{"formula": "Si on the Ti site at the (101) twin boundary in C54 TiSi2", "case": "one antisite atom per 0.80 nm², with a the shortest axis and c the longest", "xc": "PBEsol", "remark": "not checked against measurements", "segregation energy from a substitutional site in bulk TiSi2 (negative if bound) (most stable site) [eV]": -0.48}